Calculated properties

* GeBi2S2Te2 (R3m): DFT-LDA E_f -0.28 eV/atom
* Ba4RhAsCl2 (P2/m, No. 10): r2SCAN meta-GGA maximum zone-centre vibrational frequency of the computational cell 156.5 1/cm
* RbCd2BO3Br2 (R32, No. 155): r2SCAN meta-GGA direction-averaged hole mass mh (harmonic mean) 2.186 mₑ
* full-Heusler MnCo2Ge, ε = +1.6% along [111], all other strain components zero: MACE-MPA-0 (machine-learned potential) lowest q = 0 optical phonon frequency ν_opt (minus sign if imaginary) 192.7 1/cm
* ordered Al0.75Ga0.25Se2 (P1, No. 1): HSE06+D3(BJ) (remark: doubtful) CBM effective mass 0.28 mₑ
* Rb2SnMg2Te4 (C2/m, No. 12): Hartree-Fock calculated minimum vertical band gap 6.632 eV
* AgCuIn2Te4 (I-42m, No. 121), ε_biax = -2% in the (001) plane: DFT (PBEsol) strain energy Es 4.036 meV per atom, mean biaxial stress (tension positive) -1.052 GPa
* RuPdNi2 (P4/mmm): HSE06 hybrid DFT (remark: doubtful: a missing or small moment may come from starting with too little spin, or none; without LO-TO splitting) ω_max(Γ) 254 1/cm